Simulation summary

MoO2(CH3)I on the (111) surface of molybdenum | rev-vdW-DF2 | nearest-neighbor distance from adsorbate Mo to surface Mo 2.61 Å | shortest C–Mo bond length between adsorbate and surface 2.37 Å | shortest I–Mo bond length between adsorbate and surface 2.86 Å | shortest O–Mo bond length between adsorbate and surface 1.86 Å | Mo–C bond distance in the adsorbate 2.34 Å | length of the longest C-H bond within the adsorbed species 1.13 Å